Simulation summary

LuScSi2O7 (space group C2), +1.2% biaxial strain in the (100) plane | GGA-PBE | conduction-band effective mass 2.38 m_e
CsAgMgSe2 (space group #115) | r²SCAN | ΔH_f -0.56 eV atom⁻¹
NaCsGeBr6 (space group #216) | PET-MAD-S 1.6 (machine-learned potential) | Hill shear modulus 6.39 GPa | Young's modulus (Voigt–Reuss–Hill average) 16.73 GPa | stiffness matrix element C11 28.50 GPa | stiffness matrix element C12 7.73 GPa | stiffness matrix element C44 4.56 GPa | VRH Poisson's ratio 0.310
W3Ge2Si4 (space group #8), +2.25% (001) biaxial strain | r²SCAN | D(E) averaged from about 0.2 eV below to about 0.2 eV above E_F 0.130 states/eV per atom | strain energy 21.07 meV/atom | direction-averaged in-plane stress σ_ip (positive for tension) 10.39 GPa
ordered Cd0.5Zn0.5SiO3 (space group #146), +3% (0001) biaxial strain | r²SCAN | strain energy 25.96 meV/atom | direction-averaged in-plane stress σ_ip (positive for tension) 13.91 GPa
WVGeSi3 (space group Cm) | GGA-PBEsol | D(E) averaged from about 0.2 eV below to about 0.2 eV above E_F 0.335 states/eV per atom
GaAl2As3 (space group #156), under biaxial strain of +2.4% in the (0001) plane, other dimensions fixed | GW (G0W0@PBE) | computed bandgap 1.31 eV
CrOF, nanosheet | r²SCAN | computed bandgap 2.05 eV
Ag6InSn (space group P4/mmm), +2% uniaxial strain along [001], other dimensions held | GGA-PBEsol | average nearest-neighbour interatomic distance 2.939 angstrom | minimum first-shell distance around In 2.939 angstrom | maximum distance from In to its first-shell neighbors 2.958 angstrom
Co2Cu (space group I4/mcm) | GGA-PBEsol | D(E) averaged from about 0.2 eV below to about 0.2 eV above E_F 1.107 states/eV per atom | spin polarization around the Fermi energy -70.36 % | largest local magnetic moment (spin contribution) 1.699 Bohr magnetons
PdNi3Pt2Si2 (space group #6), same cell size and shape as PdNi3Ge2Si2 | SCAN (remark: doubtful) | D(E) averaged from about 0.2 eV below to about 0.2 eV above E_F 0.351 states/eV per atom
SnSi3O8 (space group C2/m) | r²SCAN | V/N 8.8 Å^3/atom
Ca2NiSn2O7 (space group #113) | PBE+U | a-axis lattice constant 8.195 angstrom | cell length c 5.575 angstrom
ScGaAl4N6 (space group Cm) | PET-OMAD-S+D3(BJ) (machine-learned potential) | V/N 11.0 Å^3/atom
TiMo3Se3Te5 (space group #156), -3% (0001) biaxial strain | rev-vdW-DF2 | D(E) averaged from about 0.4 eV below to about 0.4 eV above E_F 0.371 states/eV per atom | direction-averaged in-plane stress σ_ip (positive for tension) -4.611 GPa
Pb2BiNbO6 (space group #38), under biaxial strain of -3% in the (010) plane, other dimensions fixed | r²SCAN | average nearest-neighbour interatomic distance 2.057 angstrom | minimum first-shell distance around Nb 1.830 angstrom | maximum distance from Nb to its first-shell neighbors 1.890 angstrom